Simulation summary

Calculations on Ge$_2$PoO$_6$ (space group #162) with a calculation of effective masses (r2SCAN on HSE06's structure, without spin-orbit coupling) yield a minimum eigenvalue of the hole effective-mass tensor of 0.46 m₀, an effective hole mass m$_h$* along the direction of largest mass of 0.73 m₀, a splitting between the top two valence bands at the VBM of 1.39 eV, a smallest vertical gap to the next band up among states near the conduction band edge of 0.02 eV and a smallest separation ΔE$_{min}$ to the next band for near-edge hole states of 1.12 eV.
Measurements on InTe (tetragonal, I4/mcm) find a hole mass of 0.26 m_e. With a calculation of effective masses (r2SCAN on HSE06's structure, without spin-orbit coupling), we obtain for indium monotelluride (space group #160) a minimum eigenvalue of the hole effective-mass tensor of 0.189 m₀, an effective hole mass m$_h$* along the direction of largest mass of 1.862 m₀, a splitting between the top two valence bands at the VBM of 0.82 eV and an average effective mass of the heavier carrier of 0.47 m₀.
Calculations on SrCsAs (space group #62) with a calculation of effective masses (r2SCAN on HSE06+D3's structure, without spin-orbit coupling) yield a minimum eigenvalue of the hole effective-mass tensor of 2.05 m₀, an effective hole mass m$_h$* along the direction of largest mass of 4.53 m₀, a splitting between the top two valence bands at the VBM of 0.04 eV, a smallest vertical gap to the next band up among states near the conduction band edge of 0.23 eV and a smallest separation ΔE$_{min}$ to the next band for near-edge hole states of 0.00 eV.
Calculations on AgCa$_3$Na$_2$Sb$_3$ (space group #38) with a calculation of effective masses (r2SCAN on HSE06's structure, without spin-orbit coupling) yield a minimum eigenvalue of the hole effective-mass tensor of 0.15 m₀, an effective hole mass m$_h$* along the direction of largest mass of 1.49 m₀, a splitting between the top two valence bands at the VBM of 0.21 eV, a smallest vertical gap to the next band up among states near the conduction band edge of 0.29 eV, a smallest separation ΔE$_{min}$ to the next band for near-edge hole states of 0.15 eV and an average effective mass of the heavier carrier (r2SCAN) of 0.37 m₀.
With a calculation of effective masses (r2SCAN on HSE06+D3's structure, without spin-orbit coupling), we obtain for strontium disulfide (space group #140) a minimum eigenvalue of the hole effective-mass tensor of 0.38 m₀, an effective hole mass m$_h$* along the direction of largest mass of 2.25 m₀, a splitting between the top two valence bands at the VBM of 1.29 eV, a smallest vertical gap to the next band up among states near the conduction band edge of 0.51 eV and a smallest separation ΔE$_{min}$ to the next band for near-edge hole states of 1.18 eV.
With a calculation of effective masses (r2SCAN on HSE06's structure, without spin-orbit coupling), we obtain for AlBiCa$_2$O$_6$ (space group #148) a minimum eigenvalue of the hole effective-mass tensor of 1.93 m₀, an effective hole mass m$_h$* along the direction of largest mass of 2.75 m₀, a splitting between the top two valence bands at the VBM of 0.59 eV, a smallest vertical gap to the next band up among states near the conduction band edge of 3.78 eV and a smallest separation ΔE$_{min}$ to the next band for near-edge hole states of 0.19 eV.
Calculations on Ga$_2$InN$_3$ (space group #36) with a calculation of effective masses (r2SCAN on HSE06's structure, without spin-orbit coupling) yield a minimum eigenvalue of the hole effective-mass tensor of 1.42 m₀, an effective hole mass m$_h$* along the direction of largest mass of 1.77 m₀, a splitting between the top two valence bands at the VBM of 0.00 eV, a minimum vertical separation between the two lowest conduction bands near the CBM (r2SCAN) of 2.60 eV and a smallest separation ΔE$_{min}$ to the next band for near-edge hole states of 0.00 eV.
With a calculation of effective masses (r2SCAN on HSE06's structure, without spin-orbit coupling), we obtain for Mg$_6$SbAsN$_2$ (space group #123) a minimum eigenvalue of the hole effective-mass tensor of 0.13 m₀, an effective hole mass m$_h$* along the direction of largest mass of 0.95 m₀, a splitting between the top two valence bands at the VBM of 0.13 eV, a smallest vertical gap to the next band up among states near the conduction band edge of 0.00 eV, a smallest separation ΔE$_{min}$ to the next band for near-edge hole states of 0.07 eV and an energy of the lowest opposite-spin conduction state above the conduction band minimum of 0.00 eV.
Calculations on Tl2WO4 (space group P-3m1) with a calculation of effective masses (r2SCAN on HSE06's structure, without spin-orbit coupling) yield a minimum eigenvalue of the hole effective-mass tensor of 2.05 m₀, an effective hole mass m$_h$* along the direction of largest mass of 2.79 m₀, a splitting between the top two valence bands at the VBM of 0.65 eV, a smallest vertical gap to the next band up among states near the conduction band edge of 0.11 eV and a smallest separation ΔE$_{min}$ to the next band for near-edge hole states of 0.34 eV.
Calculations on CaSnN2 (calcium tin nitride) (space group R-3m) with a calculation of effective masses (r2SCAN on HSE06's structure, without spin-orbit coupling) yield a minimum eigenvalue of the hole effective-mass tensor of 0.74 m₀, an effective hole mass m$_h$* along the direction of largest mass of 0.86 m₀, a splitting between the top two valence bands at the VBM of 0.47 eV, a smallest vertical gap to the next band up among states near the conduction band edge of 2.20 eV and a smallest separation ΔE$_{min}$ to the next band for near-edge hole states of 0.00 eV.
Calculations on AlCuGe$_2$As$_4$ (space group #82) with a calculation of effective masses (r2SCAN on HSE06's structure, without spin-orbit coupling) yield a minimum eigenvalue of the hole effective-mass tensor of 0.36 m₀, an effective hole mass m$_h$* along the direction of largest mass of 0.37 m₀, a splitting between the top two valence bands at the VBM of 0.04 eV, a smallest vertical gap to the next band up among states near the conduction band edge of 0.28 eV, a smallest separation ΔE$_{min}$ to the next band for near-edge hole states of 0.00 eV and an energy of the lowest opposite-spin conduction state above the conduction band minimum of 0.00 eV.
With a calculation of effective masses (r2SCAN on HSE06's structure, without spin-orbit coupling), we obtain for TaScSr$_2$O$_6$ (space group #87) a minimum eigenvalue of the hole effective-mass tensor of 1.42 m₀, an effective hole mass m$_h$* along the direction of largest mass of 3.24 m₀, a splitting between the top two valence bands at the VBM of 0.42 eV, a smallest vertical gap to the next band up among states near the conduction band edge of 0.00 eV and a smallest separation ΔE$_{min}$ to the next band for near-edge hole states of 0.00 eV.
With a calculation of effective masses (r2SCAN on HSE06's structure, without spin-orbit coupling), we obtain for ordered Hg$_{0.5}$Cd$_{0.5}$SiAs$_2$ (space group #82) a minimum eigenvalue of the hole effective-mass tensor of 0.15 m₀, an effective hole mass m$_h$* along the direction of largest mass of 0.43 m₀, a splitting between the top two valence bands at the VBM of 0.27 eV, a smallest vertical gap to the next band up among states near the conduction band edge of 0.80 eV, a smallest separation ΔE$_{min}$ to the next band for near-edge hole states of 0.18 eV and an energy of the lowest opposite-spin conduction state above the conduction band minimum of 0.00 eV.
With a calculation of effective masses (r2SCAN on HSE06's structure, without spin-orbit coupling), we obtain for BiGaTeO6 (space group P-31c) a minimum eigenvalue of the hole effective-mass tensor of 0.49 m₀, an effective hole mass m$_h$* along the direction of largest mass of 0.79 m₀, a splitting between the top two valence bands at the VBM of 1.33 eV, a smallest vertical gap to the next band up among states near the conduction band edge of 1.03 eV, a smallest separation ΔE$_{min}$ to the next band for near-edge hole states of 1.10 eV and an energy of the lowest opposite-spin conduction state above the conduction band minimum of 0.00 eV.
With a calculation of effective masses (r2SCAN on HSE06+D3's structure, without spin-orbit coupling), we obtain for GaTeI (space group Pnnm) a minimum eigenvalue of the hole effective-mass tensor of 0.51 m₀, an effective hole mass m$_h$* along the direction of largest mass of 4.42 m₀, a splitting between the top two valence bands at the VBM of 0.05 eV, a smallest vertical gap to the next band up among states near the conduction band edge of 0.00 eV and a smallest separation ΔE$_{min}$ to the next band for near-edge hole states of 0.00 eV.
With a calculation of effective masses (r2SCAN on HSE06's structure, without spin-orbit coupling), we obtain for AlSbO4 (space group I41md) a minimum eigenvalue of the hole effective-mass tensor of 1.32 m₀, an effective hole mass m$_h$* along the direction of largest mass of 1.92 m₀, a splitting between the top two valence bands at the VBM of 0.70 eV, a smallest vertical gap to the next band up among states near the conduction band edge of 2.38 eV and a smallest separation ΔE$_{min}$ to the next band for near-edge hole states of 0.61 eV.
Calculations on SnYSbO$_6$ (space group #149) with a calculation of effective masses (r2SCAN on HSE06's structure, without spin-orbit coupling) yield a minimum eigenvalue of the hole effective-mass tensor of 3.31 m₀, an effective hole mass m$_h$* along the direction of largest mass of 9.17 m₀, a splitting between the top two valence bands at the VBM of 0.34 eV, a smallest vertical gap to the next band up among states near the conduction band edge of 2.97 eV, a smallest separation ΔE$_{min}$ to the next band for near-edge hole states of 0.00 eV and an energy of the lowest opposite-spin conduction state above the conduction band minimum of 0.00 eV.
With a calculation of effective masses (r2SCAN on HSE06+D3's structure, without spin-orbit coupling), we obtain for GaSeBr (space group Pca21) a minimum eigenvalue of the hole effective-mass tensor of 0.95 m₀, an effective hole mass m$_h$* along the direction of largest mass of 3.20 m₀, a splitting between the top two valence bands at the VBM of 0.03 eV, a smallest vertical gap to the next band up among states near the conduction band edge of 0.35 eV and a smallest separation ΔE$_{min}$ to the next band for near-edge hole states of 0.00 eV.
Calculations on Ar2Hg (space group P-3m1) with r2SCAN+D4 yield a minimum eigenvalue of the hole effective-mass tensor of 0.46 m₀ and a splitting between the top two valence bands at the VBM of 3.00 eV.
Calculations on GaMg$_3$N$_3$ (space group #160) with a calculation of effective masses (r2SCAN on HSE06's structure, without spin-orbit coupling) yield a minimum eigenvalue of the hole effective-mass tensor of 2.82 m₀, an effective hole mass m$_h$* along the direction of largest mass of 41.8 m₀, a splitting between the top two valence bands at the VBM of 0.00 eV, a smallest vertical gap to the next band up among states near the conduction band edge of 2.67 eV and a smallest separation ΔE$_{min}$ to the next band for near-edge hole states of 0.00 eV.
Calculations on SiAsH (space group #62) with a calculation of effective masses (r2SCAN on HSE06+D3's structure, without spin-orbit coupling) yield a minimum eigenvalue of the hole effective-mass tensor of 0.61 m₀, an effective hole mass m$_h$* along the direction of largest mass of 1.62 m₀, a splitting between the top two valence bands at the VBM of 0.62 eV, a smallest vertical gap to the next band up among states near the conduction band edge of 0.00 eV and a smallest separation ΔE$_{min}$ to the next band for near-edge hole states of 0.53 eV.
With a calculation of effective masses (r2SCAN on HSE06's structure, without spin-orbit coupling), we obtain for Ga$_3$TlO$_6$ (space group #8) a minimum eigenvalue of the hole effective-mass tensor of 1.96 m₀, an effective hole mass m$_h$* along the direction of largest mass of 8.18 m₀, a splitting between the top two valence bands at the VBM of 0.23 eV, a smallest vertical gap to the next band up among states near the conduction band edge of 3.60 eV and a smallest separation ΔE$_{min}$ to the next band for near-edge hole states of 0.00 eV.
With a calculation of effective masses (r2SCAN on HSE06's structure, without spin-orbit coupling), we obtain for BiGeSbO$_6$ (space group #149) a minimum eigenvalue of the hole effective-mass tensor of 0.47 m₀, an effective hole mass m$_h$* along the direction of largest mass of 0.79 m₀, a splitting between the top two valence bands at the VBM of 1.49 eV, a smallest vertical gap to the next band up among states near the conduction band edge of 1.55 eV and a smallest separation ΔE$_{min}$ to the next band for near-edge hole states of 1.28 eV.
Calculations on WPbBa$_2$O$_6$ (space group #12) with a calculation of effective masses (r2SCAN on HSE06's structure, without spin-orbit coupling) yield a minimum eigenvalue of the hole effective-mass tensor of 0.44 m₀, an effective hole mass m$_h$* along the direction of largest mass of 0.59 m₀, a splitting between the top two valence bands at the VBM of 1.36 eV, a smallest vertical gap to the next band up among states near the conduction band edge of 0.14 eV and a smallest separation ΔE$_{min}$ to the next band for near-edge hole states of 1.14 eV.